Calculated properties

Formula & Space group & Case & Functional & Remark & Result \\
\hline
amorphous In-Ga-Zn oxide (In:Ga:Zn = 1:3:2) & - & O atom (bonded to 3 Ga; 2.09 Å from the defect) at an O vacancy with one H 3.9 Å away (charge -1; as H on metal; the missing O was bonded to 1 Ga and 3 Zn; the metals nearest to the vacant site are Ga at 1.6 Å, Zn at 1.6 Å, Ga at 2.0 Å, Ga at 3.2 Å and Ga at 3.3 Å) & r2SCAN meta-GGA & not checked against measurements; a learned potential made the glass; it may ionize in a larger cell; metals trap two of the electrons, and in HSE06 such forms are almost never as stable as charge +1; without the cell's charged background, about 0.2 eV higher per unit of positive charge; with the core hole its sign may differ & initial-state O 1s binding-energy shift (relative to its element's mean in the defect-free film) 0.35 eV; initial-state O 1s binding-energy shift (relative to the same atom without the defect) -0.07 eV \\
amorphous In-Zn oxide (In:Zn = 5:1) & - & interstitial H (charge 0; as H on metal; nearest metals Zn at 1.8 Å, In at 2.2 Å, In at 2.8 Å, In at 3.0 Å and Zn at 3.1 Å) & HSE06 on r²SCAN geometries & not checked against measurements; a learned potential made the glass; the structure isn't a minimum in HSE06; this form is never the stable one in HSE06 & standard deviation of the whole ESR pattern from In, Ga and H hyperfine splittings 30.7 mT; standard deviation of the whole ESR pattern from In, Ga and H hyperfine splittings (without the nucleus that adds most) 15.5 mT; participation ratio of the spin (as a share of a cell of about 170 atoms) 0.026 \\
quartz (SiO2) & P3221, trigonal & K–Ga complex (K_i–Ga_Si), most stable configuration of each charge state & DD-r²SCAN & not checked against measurements & transition level above valence band (+1/0) 2.33 eV \\
single Zn adatom at an A step (with a square microfacet) of Re(0001) & - & - & transition-state theory on RPBE with r²SCAN+rVV10's prefactor & the same calculation in r2SCAN+rVV10 missed its lab check on barriers & rate per path of descending the step by a hop (25 °C) 5.4e+09 s⁻¹; rate per path of descending the step by a hop (100 °C) 1.8e+10 s⁻¹; rate per path of descending the step by a hop (250 °C) 7.5e+10 s⁻¹ \\
Ir atom inserted into amorphous MgAl2O4 & - & most stable site in each amorphous cell, cell-averaged & PBEsol on r²SCAN geometries & not checked against measurements; a learned potential made the glass & transition level above valence band (+3/+1) 0.94 eV; transition level above valence band (+1/-1) 2.21 eV \\
α-In2Se3-type monolayer of GaInSeTe2 with Te-Ga-Se-In-Te stacking from the bottom & - & reversed form (fourfold metal above) on the polar form's lattice, polar form being the one with its fourfold metal below & HSE06 on r²SCAN+rVV10 geometries & not checked against measurements; the reversed form is unstable & calculated band gap 1.40 eV \\
amorphous In-Ga oxide (In:Ga = 1:2) & - & O atom (of a hydroxyl; neighbours Ga at 1.90 Å (which has 4 O), Ga at 1.95 Å (5 O); H at 1.002 Å; 1.0 Å from the defect) at interstitial H (charge +1; as a hydroxyl; nearest metals Ga at 2.2 Å, Ga at 2.4 Å, Ga at 2.5 Å, In at 2.9 Å and Ga at 3.3 Å) & r²SCAN with a full core hole & such values missed their lab check; a learned potential made the glass & shift of the onset of the O K-edge absorption (relative to the same atom without the defect) 1.38 eV; shift of the centroid of the O K-edge absorption (relative to the same atom without the defect) 0.67 eV \\
the aqueous cleavage of the Si-O bond of Si(OH)2-O in the ring Si(OH)2O(SiH2O) (a cluster model of strained SiO2) by HO2⁻ (keeping its O-O bond) & - & 3 further explicit waters, etchant at 1 mol/L, associative path & PBE0-D3(BJ)/SMD//B3LYP-D4 & this method missed its lab check; another of the molecules may react from a side branch more easily & Gibbs energy barrier at 25 °C (largest rise from the reactants or any minimum reached first) 37.8 kJ/mol; log10 of the Eyring rate per bond in s⁻¹ (25 °C, 1 mol/L of etchant) 6.2 \\
6-atom Fe nucleus on an Ir(111) substrate & - & prior to any reaction with the substrate & RPBE & the same calculation in r2SCAN+rVV10 missed its lab check; its magnetic state differs between methods & energy of the heaped or upright form less the flat-lying form 0.91 eV \\
As dangling bond (backed by two Ga and one As) with added F near the interface of Al2O3 on As-terminated GaAs(001) & - & interface 2: GaAs(001)/Al2O3, lower GaAs face, As termination, 1.2 Å into GaAs & HSE06 hybrid DFT & one site in one model; a lower structure may be missing; the passivant doesn't stay bonded at the defect; the defect moves or rebonds away from this site; its depth differs with its charge; this method missed its lab check & transition level above valence band of GaAs (0/-2) 0.25 eV \\
4H-SiC & P63mc, hexagonal & C–Ga complex (C_i–Ga_Si), 4H polytype, charge 0, spin 1/2, on the quasi-cubic site of Si, about Cs symmetry, nucleus: C with 4 Si at 1.86 to 1.90 Å, 3.02 Å from the atom with the most spin, mean of 2 alike & HSE06 hybrid DFT & - & isotropic ¹³C hyperfine coupling a 11.4 MHz; axial ¹³C hyperfine coupling b (A∥ = a + 2b) 1.90 MHz; net spin on the atom (in its Voronoi cell) 0.018 electrons; net s spin on the atom (in its PAW sphere) 0.002 electrons; net p spin on the atom (in its PAW sphere) 0.009 electrons \\
the gas-phase dissociative electron attachment e⁻ + GaCl2(NiPr2) → GaCl(NiPr2)⁻ + Cl & - & - & B2GP-PLYP-D3(BJ)//ωB97X-D3(BJ) & not checked against measurements & thermochemical threshold energy at 0 K 2.13 eV \\
Ni & Fm-3m, cubic & under uniaxial tension along [100], all other stress components relaxed & RPBE & past the first instability in PBEsol & true tensile stress (at 30% tensile strain) 31.9 GPa; true tensile stress (at 32.5% tensile strain) 32.4 GPa; true tensile stress (at 35% tensile strain) 32.7 GPa; true tensile stress (at 37.5% tensile strain) 32.6 GPa; true tensile stress (at 40% tensile strain) 32.2 GPa; true tensile stress (at 42.5% tensile strain) 31.6 GPa \\
the product complex of the gas-phase ligand exchange Mo(CH2CHCH2)4 + AlH3 → MoH(CH2CHCH2)3 + AlH2(CH2CHCH2) & - & singlet & ωB97X-D3(BJ) & - & Al-C distance (bond that the reaction forms) 1.98 Å; Al-C Mayer bond order (bond that the reaction forms) 1.06 \\
Si & Fd-3m, cubic & Si_i at the core of the vacancy-type Frank partial dislocation, Burgers vector 1/3⟨111⟩, line along ⟨110⟩, fault plane (111), core structure: 5/7 ring, with every atom fourfold, one defect per 15.4 Å of line & r2SCAN meta-GGA & this method missed its lab check; may include the metastable core's own relaxation & binding energy to the dislocation (positive if they attract, Fermi level at mid-gap, charge 0 at the core and +2 in the bulk) 2.82 eV; binding energy to the dislocation (positive if they attract, charge 0) 2.93 eV \\
chlorine interfacial diffusion at the coincidence-lattice interface of Mo(110) against Ta-terminated WC-type TaN(0001) & - & periodic interface cell with 15:14 surface cells, 0.4° between the lattices, TaN strain 1.4% × -0.7% & RPBE & the same calculation in r2SCAN missed its lab check; an idealized interface & migration barrier of the Cl interstitial or interstitialcy (along [-111]) 2.29 eV; migration barrier of the Cl interstitial or interstitialcy (along [1-12]) 2.12 eV \\
CdSe & P63mc & wurtzite structure, in shear on (0001) along [2-1-10], other stresses relaxed & r2SCAN meta-GGA & - & true shear stress (at 1.4% shear strain) 0.18 GPa; true shear stress (at 3.5% shear strain) 0.45 GPa; true shear stress (at 7% shear strain) 0.88 GPa; true shear stress (at 10.5% shear strain) 1.28 GPa; true shear stress (at 14% shear strain) 1.63 GPa; true shear stress (at 17.5% shear strain) 1.93 GPa \\
polar o-phase (Pca21) Hf0.5Zr0.5O2 (011) film with 8 layers of metal ions and vacuum on both sides & - & polar c axis, alternating Hf/Zr planes, 1 × (O → NH) per 37 Å² surface cell on each side & r²SCAN+rVV10 & not checked against measurements; it may have no barrier to the lower form; only metastable & effective coordination number in cation layer 1 (counted from the polarization's positive face) 5.3; effective coordination number in cation layer 2 (counted from the polarization's positive face) 6.5; effective coordination number in cation layer 3 (counted from the polarization's positive face) 6.4; effective coordination number in cation layer 4 (counted from the polarization's positive face) 6.2; effective coordination number in cation layer 5 (counted from the polarization's positive face) 6.6; effective coordination number in cation layer 6 (counted from the polarization's positive face) 6.8 \\
amorphous In-Zn oxide (In:Zn = 2:1) & - & In atom (with a share of the trapped electrons; neighbours O at 2.12, 2.19, 2.19, 2.32 and 2.34 Å; nearest metal In at 2.87 Å; 2.07 Å from the defect) at an O vacancy holding one H (charge -1; as H on metal; the missing O was bonded to 3 In; nearest metals In at 1.8 Å, In at 2.1 Å, In at 2.7 Å, In at 3.5 Å and In at 3.6 Å) & LAK ΔSCF on r²SCAN geometries & not checked against measurements; a learned potential made the glass; it may ionize in a larger cell; metals trap two of the electrons, and in HSE06 such forms are almost never as stable as charge +1; without the cell's charged background, about 0.2 eV higher per unit of positive charge & core-level In 3d binding-energy shift (relative to its element's mean in the defect-free film) -0.78 eV \\
B(OH)2-OSi(OH)3 + H3O⁺ acid hydrolysis reaction in water (B-O cleavage, borosilicate glass cluster model) & - & 4 extra explicit H2O, [etchant] = 1 M, associative alternative to the lowest pathway found & PBE0-D3(BJ)/SMD//B3LYP-D4 & this method missed its lab check; probably too high, as the hydronium must stay beside the bond & Gibbs energy barrier at 25 °C (largest rise from the reactants or any minimum reached first) 62.6 kJ/mol \\
ZrO2:(Sr,Mo) in the polar Pca2₁ phase, on 3.12% and 3.12% of cation sites respectively & - & no applied stress, one quasirandom Zr30SrMoO64 supercell, single-domain homogeneous reversal, Pbcm-mediated, O crossing from one side of the cation planes to the other & HSE06 on r²SCAN+rVV10 geometries & - & calculated band gap (at the transition state) 3.15 eV \\
MFM capacitor at V = 0 (film: Pca21 HfO2 (001), both electrodes: TiN (111) with Ti termination) & - & 8 cation planes thick, rock-salt TiN strained to fit the film, abrupt single-domain model, polarization counted from cubic fluorite, with 1/2 O added and 1/2 H added for each outermost cation at its top interface, polarized toward the top interface & PBEsol on r²SCAN+rVV10 geometries & not checked against measurements & shift of the top interface's electron barrier from the stoichiometric interface's -0.09 eV \\
reaction AlH3(N(CH3)3)* → AlH2(N(CH3)3)* + H* on Mo(110) precovered with 2.9 (CH3)3CN per nm² & - & supercell area of 1.75 nm² & harmonic transition-state theory on r²SCAN+rVV10//rev-vdW-DF2 & the same calculation in rev-vdW-DF2 missed its lab check on clean surfaces' barriers; may be too fast, as any rise to the separated fragments isn't counted & log10 of the reaction probability per collision from the gas (300 °C, if the layer doesn't block it) 0.0 \\
MoF6 on the clean wurtzite ZnO(10-10) surface & - & coverage 0.75 per nm², reacted: split into MoOF5 (with O from the surface, on Zn) and F (on Zn), 1 Mo-F bond opened & r²SCAN+rVV10 & not checked against measurements; other products may be lower & reactive adsorption energy from the gas (negative if exothermic) -2.94 eV \\